Computed values

Task: estimate the RPBE result for a near-interface Ge dangling bond with two Si and one Ge back-bonds at SiO₂ on strain-relaxed Si₀.₂₅Ge₀.₇₅(001) (0.9 Å into the Si0.25Ge0.75 from interface 1, total charge 0, reaction: Ge• + HF → Ge-F + H) (remark: one path at one site in one model; the released atom ends up bonded, not free; an end point may not be fully relaxed; not checked against measurements).
Answer: relative energy of the initial state (zero: separated neutral dangling bond and HF gas molecule) 0.16 eV and apparent activation energy relative to the separated neutral dangling bond and gas-phase HF 1.29 eV